Sb2Te3, ultrathin sheet, +1% equibiaxial in-plane strain by HSE06@PBE (remark: doubtful: the step to a band edge, which was taken from another method's bands, may not hold here) → ionization energy 5.1 eV